{"compound": "interstitial H near the interface of amorphous HfO2 on monolayer WS2", "system": "6.0 Å into the amorphous HfO2 from interface 1, bonded to 1 O at charge +1, bonded to 2 Hf at charge -1", "method": "HISS", "remark": "one site in one model; shallow levels aren't counted; its depth differs with its charge", "equilibrium defect charge for any Fermi-level position within the band gap of monolayer WS2 [e]": 1}